Computed values

Compound; System; Theory; Remark; Result
elementary step COOH* + * → CO* + OH* on Ru(10-11); -; rev-vdW-DF2; not checked against measurements; ΔrE for separately adsorbed species -1.00 eV
dissociation of adsorbed Ru(C2H5)Cl(CO)3 into Ru(C2H4)Cl(CO)3* and H* on Al-terminated RuAl(100); -; optB88-vdW//rev-vdW-DF2; this method puts whole depositions too far uphill; ΔrE for separately adsorbed species 0.29 eV
amorphous SiO2 surface bearing 4.1 OH groups per nm²; "reaction O-H* + O-SiH2I* → (O)2SiH2* + HI (later ligand exchange; following O-H* + SiH2I2 → O-SiH2I* + HI; the grafted Si is bonded to one O of the surface), 1.45 nm² cell"; RPBE//r2SCAN+rVV10; "not checked against measurements; one patch of a glass that a learned potential made"; "energy change of reaction, final state = separated products 0.00 eV; energy of reaction to the adsorbed products (desorption not included) 0.01 eV; energy cost of desorbing the gaseous product from the surface -0.01 eV"
hydroxylated anatase TiO2(001) with 4.7×10¹⁴ cm⁻² terminal OH groups; reaction O-H* + InMe3 → O-InMe2* + CH4 (first ligand exchange), 1.28 nm² cell; RPBE//r2SCAN+rVV10; "not checked against measurements; other bonds change too"; "reaction energy from separated reactants to separated products -1.29 eV; E_rxn with the gaseous product still adsorbed, relative to the separated reactants -1.15 eV; energy cost of desorbing the gaseous product from the surface -0.15 eV"
bare (110) face of tungsten; "reaction [C5H7O2]* + WCl5 → Cl* + [C5H7O2]WCl4* at a full inhibitor layer of acetylacetone (enol) (bound by Hacac → C5H7O2* + ½ H2; 2.7 per nm²), 1.48 nm² cell"; r2SCAN+rVV10; not checked against measurements; adsorbed-product state energy with respect to the isolated reactants -0.96 eV
step AlI(ad) + H(ad) → HI(ad) + Al(ad) on the Mo (321) facet; -; r2SCAN+rVV10//rev-vdW-DF2; this method puts whole depositions too far uphill; ΔrE for separately adsorbed species 2.36 eV
the reaction SiH3Cl* → SiH3* + Cl* on Si-terminated PtSi(011) (axes b < a < c); -; RPBE//rev-vdW-DF2; not checked against measurements; ΔrE for separately adsorbed species -1.38 eV
dissociation of adsorbed TiH(CH3)Cl2 into Ti(CH3)Cl2* and H* on Al-terminated Al3Ti(110); -; rev-vdW-DF2; this method puts whole depositions too far uphill; ΔrE for separately adsorbed species 0.41 eV